Calculated properties

Formula & Symmetry & Theory & Remark & Result \\
\hline
lithium cerium tetraphosphate & C2/c, monoclinic & r²SCAN+U and HSE06 & - & electronic permittivity 2.56; ionic permittivity 3.77; refractive index 1.60; birefringence 0.009; reflectance below the gap 0.053; electronic polarisability 19.0 Å³ per formula unit \\
K$_{2}$Zr(IO$_{3}$)$_{6}$ & R-3, rhombohedral & DFT (r2SCAN) & - & electronic permittivity 3.82; ionic permittivity 11.1; refractive index 1.95; birefringence 0.005; reflectance below the gap 0.104; electronic polarisability 50.3 Å³ per formula unit \\
BaSrAg$_{2}$Se$_{2}$F$_{2}$ & P4mm, tetragonal & DFT (r2SCAN) & - & electronic permittivity 5.11; ionic permittivity 9.49; refractive index 2.26; birefringence 0.269; reflectance below the gap 0.149; electronic polarisability 23.5 Å³ per formula unit \\
potassium tetrathiophosphate & Pnma, orthorhombic & r²SCAN and r²SCAN+rVV10 & - & electronic permittivity 3.45; ionic permittivity 3.79; refractive index 1.86; birefringence 0.024; reflectance below the gap 0.090; electronic polarisability 22.6 Å³ per formula unit \\
LaOS & Cmce & hybrid DFT (HSE06) & - & electronic permittivity 5.00; refractive index 2.24; birefringence 0.224; reflectance below the gap 0.146; electronic polarisability 8.01 Å³ per formula unit \\
BeSnSb$_{2}$ & I-42d, tetragonal & r²SCAN and r²SCAN+rVV10 & - & electronic permittivity 14.0; ionic permittivity 1.00; refractive index 3.74; birefringence 0.151; reflectance below the gap 0.334; electronic polarisability 21.6 Å³ per formula unit \\
SrCaZnSbAs & Cmc2$_{1}$, orthorhombic & r²SCAN and r²SCAN+rVV10 & - & electronic permittivity 9.70; ionic permittivity 7.05; refractive index 3.11; birefringence 0.110; reflectance below the gap 0.264; electronic polarisability 23.8 Å³ per formula unit \\
BaSrYSbO$_{6}$ & F-43m, cubic & DFT (r2SCAN) & has imaginary modes & electronic permittivity 3.81; refractive index 1.95; birefringence 0.000; reflectance below the gap 0.104; electronic polarisability 17.0 Å³ per formula unit; highest polar longitudinal frequency 748 cm-1 \\
thorium triselenide & P2$_{1}$/m, monoclinic & r²SCAN and r²SCAN+rVV10 & - & electronic permittivity 6.44; ionic permittivity 3.63; refractive index 2.54; birefringence 0.423; reflectance below the gap 0.189; electronic polarisability 17.9 Å³ per formula unit \\
SrCaSe$_{2}$ & R-3m, rhombohedral & hybrid DFT (HSE06) & - & electronic permittivity 4.84; refractive index 2.20; birefringence 0.001; reflectance below the gap 0.141; electronic polarisability 15.0 Å³ per formula unit \\
MoF3 & Pm-3m & r²SCAN+U and HSE06 & - & electronic permittivity 2.43; ionic permittivity 2.00; refractive index 1.56; birefringence 0.000; reflectance below the gap 0.048; electronic polarisability 5.36 Å³ per formula unit \\
Nd$_{5}$O$_{4}$(TeO$_{3}$)$_{2}$Cl$_{3}$ & C2/m, monoclinic & hybrid DFT (HSE06) & - & electronic permittivity 3.63; refractive index 1.90; birefringence 0.106; reflectance below the gap 0.097; electronic polarisability 41.1 Å³ per formula unit \\
HgInPSe & R3m, rhombohedral & hybrid DFT (HSE06) & - & electronic permittivity 9.53; refractive index 3.09; birefringence 0.094; reflectance below the gap 0.261; electronic polarisability 19.1 Å³ per formula unit \\
Ca$_{2}$VN$_{3}$ & C2/c, monoclinic & DFT (r2SCAN) & - & electronic permittivity 6.32; ionic permittivity 10.2; refractive index 2.51; birefringence 0.191; reflectance below the gap 0.186; electronic polarisability 12.8 Å³ per formula unit \\
Mg3IrO6 & R-3 & hybrid DFT (HSE06) & - & electronic permittivity 5.08; refractive index 2.25; birefringence 0.074; reflectance below the gap 0.149; electronic polarisability 14.9 Å³ per formula unit \\
BaTiV$_{2}$O$_{8}$ & C2/m, monoclinic & DFT (r2SCAN) & - & electronic permittivity 4.15; ionic permittivity 16.2; refractive index 2.04; birefringence 0.164; reflectance below the gap 0.117; electronic polarisability 22.5 Å³ per formula unit \\